Simulation summary

Task: estimate the DFT-r2SCAN result for InNbS<sub>2</sub> (P6<sub>3</sub>/mmc).
Answer: interband ε2 (3 eV) 11 and interband ε2 (5 eV) 15

Task: estimate the DFT-r2SCAN result for Y<sub>2</sub>Mg<sub>3</sub>Cu<sub>2</sub> (C2/m).
Answer: interband ε2 (0.5 eV) 101, interband ε2 (0.75 eV) 60, interband ε2 (1 eV) 36, interband ε2 (1.25 eV) 22, interband ε2 (1.5 eV) 15 and interband ε2 (2 eV) 11

Task: estimate the DFT-r2SCAN result for Sc<sub>4</sub>CuAu<sub>2</sub>Ga (R-3m).
Answer: interband ε2 (0.5 eV) 48, interband ε2 (0.75 eV) 13, interband ε2 (1 eV) 8.1, interband ε2 (1.25 eV) 9.2, interband ε2 (1.5 eV) 8.6 and interband ε2 (2 eV) 9.9

Task: estimate the DFT-r2SCAN result for La<sub>2</sub>Ru<sub>2</sub>Zn<sub>15</sub> (R-3m).
Answer: interband ε2 (3 eV) 12 and interband ε2 (5 eV) 9.4

Q: What does DFT-r2SCAN give for LaRuGa<sub>3</sub> (Pm-3m)?
A: The interband ε2 (0.5 eV) is 56, the interband ε2 (0.75 eV) is 35, the interband ε2 (1 eV) is 32, the interband ε2 (1.25 eV) is 33, the interband ε2 (1.5 eV) is 25 and the interband ε2 (2 eV) is 22.

Task: estimate the DFT-r2SCAN result for ZrTiSe (P4/nmm).
Answer: interband ε2 (0.5 eV) 31, interband ε2 (0.75 eV) 19, interband ε2 (1 eV) 20, interband ε2 (1.25 eV) 25, interband ε2 (1.5 eV) 19 and interband ε2 (2 eV) 19

Task: estimate the DFT-r2SCAN result for FePS (Pmn2<sub>1</sub>).
Answer: interband ε2 (0.5 eV) 15, interband ε2 (0.75 eV) 15, interband ε2 (1 eV) 9.3, interband ε2 (1.25 eV) 7.9, interband ε2 (1.5 eV) 8.8 and interband ε2 (2 eV) 10

Q: What does DFT-r2SCAN give for Cu<sub>3</sub>Au<sub>3</sub>Ga<sub>2</sub> (R32)?
A: The interband ε2 (3 eV) is 10 and the interband ε2 (5 eV) is 5.8.

Task: estimate the DFT-r2SCAN result for Zr<sub>2</sub>TiZnC (P4/mmm).
Answer: interband ε2 (3 eV) 16 and interband ε2 (5 eV) 11

Task: estimate the DFT-r2SCAN result for Sc<sub>4</sub>Co<sub>3</sub>Au (P4/mmm).
Answer: interband ε2 (3 eV) 14 and interband ε2 (5 eV) 7.0

Q: What does r2SCAN+rVV10 give for Y<sub>6</sub>As<sub>2</sub>TeSe<sub>3</sub> (C2/m)?
A: The interband ε2 (0.5 eV) is 82, the interband ε2 (0.75 eV) is 22, the interband ε2 (1 eV) is 8.5, the interband ε2 (1.25 eV) is 4.7, the interband ε2 (1.5 eV) is 2.9 and the interband ε2 (2 eV) is 1.7.

Task: estimate the DFT-r2SCAN result for MgNiIn<sub>2</sub> (Cmcm).
Answer: interband ε2 (0.5 eV) 65, interband ε2 (0.75 eV) 45, interband ε2 (1 eV) 32, interband ε2 (1.25 eV) 19, interband ε2 (1.5 eV) 17 and interband ε2 (2 eV) 23

Q: What does DFT-r2SCAN give for La2RhAu (R-3m)?
A: The interband ε2 (0.5 eV) is 49, the interband ε2 (0.75 eV) is 19, the interband ε2 (1 eV) is 18, the interband ε2 (1.25 eV) is 27, the interband ε2 (1.5 eV) is 30 and the interband ε2 (2 eV) is 19.

Q: What does DFT-r2SCAN give for La<sub>2</sub>ScRh<sub>4</sub>Si<sub>3</sub> (P-4m2)?
A: The interband ε2 (0.5 eV) is 47, the interband ε2 (0.75 eV) is 38, the interband ε2 (1 eV) is 30, the interband ε2 (1.25 eV) is 25, the interband ε2 (1.5 eV) is 16 and the interband ε2 (2 eV) is 16.

Task: estimate the DFT-r2SCAN result for HfRhP (Pnma).
Answer: interband ε2 (0.5 eV) 27, interband ε2 (0.75 eV) 21, interband ε2 (1 eV) 16, interband ε2 (1.25 eV) 21, interband ε2 (1.5 eV) 27 and interband ε2 (2 eV) 24

Task: estimate the DFT-r2SCAN result for Y<sub>3</sub>Pt<sub>12</sub>Zn (P4/mmm).
Answer: interband ε2 (3 eV) 16 and interband ε2 (5 eV) 10

Task: estimate the DFT-r2SCAN result for ZrNiRhZn (F-43m).
Answer: interband ε2 (0.5 eV) 55, interband ε2 (0.75 eV) 33, interband ε2 (1 eV) 28, interband ε2 (1.25 eV) 17, interband ε2 (1.5 eV) 13 and interband ε2 (2 eV) 12

Task: estimate the DFT-r2SCAN result for NbMoPd4 (Pmmm).
Answer: interband ε2 (3 eV) 31 and interband ε2 (5 eV) 8.1

Task: estimate the DFT-r2SCAN result for Ni<sub>5</sub>PdAl<sub>6</sub> (Cmmm).
Answer: interband ε2 (0.5 eV) 15, interband ε2 (0.75 eV) 4.3, interband ε2 (1 eV) 2.1, interband ε2 (1.25 eV) 3.0, interband ε2 (1.5 eV) 3.9 and interband ε2 (2 eV) 5.6

Q: What does DFT-r2SCAN give for Ca<sub>4</sub>MgB<sub>3</sub>N<sub>6</sub> (Im-3m)?
A: The interband ε2 (0.5 eV) is 13, the interband ε2 (0.75 eV) is 8.3, the interband ε2 (1 eV) is 2.3, the interband ε2 (1.25 eV) is 1.4, the interband ε2 (1.5 eV) is 1.0 and the interband ε2 (2 eV) is 0.31.

Task: estimate the r2SCAN+rVV10 result for Sr<sub>2</sub>AuBi<sub>2</sub> (C2/m).
Answer: interband ε2 (3 eV) 14 and interband ε2 (5 eV) 6.5

Task: estimate the DFT-r2SCAN result for Sr<sub>2</sub>Rh<sub>5</sub>Ga<sub>4</sub> (Fmmm).
Answer: interband ε2 (0.5 eV) 104, interband ε2 (0.75 eV) 47, interband ε2 (1 eV) 31, interband ε2 (1.25 eV) 27, interband ε2 (1.5 eV) 19 and interband ε2 (2 eV) 12

Q: What does DFT-r2SCAN give for ScCoSb (F-43m)?
A: The interband ε2 (0.5 eV) is 43, the interband ε2 (0.75 eV) is 14, the interband ε2 (1 eV) is 7.3, the interband ε2 (1.25 eV) is 8.8, the interband ε2 (1.5 eV) is 4.6 and the interband ε2 (2 eV) is 12.

Q: What does DFT-r2SCAN give for V4FeRu (P4/mmm)?
A: The interband ε2 (3 eV) is 27 and the interband ε2 (5 eV) is 9.7.